{"formula": "BaSi2O5", "sg": "Cmce", "xc": "HSE06", "magnetization M [μB/atom]": 0.00}
{"formula": "Li4Sr3Si2N6", "sg": "C2/m", "case": "(10-1) surface", "xc": "r²SCAN+rVV10", "surface formation energy [J/m^2]": 1.27}